At the GGA-PBEsol level, the neutral point defect Yᵢ in Y₅Ni₂As (yttrium nickel arsenide) (Fmmm, No. 69) (supercell size: 32 atoms) shows an electronic density of states near the Fermi level (within about 0.4 eV) of 0.882 states/eV per atom.

At the TM level, SrAu₃Ga₂ intermetallic (P6/mmm, No. 191) (remark: doubtful) shows an electronic density of states near the Fermi level (within about 0.4 eV) of 0.447 states/eV per atom.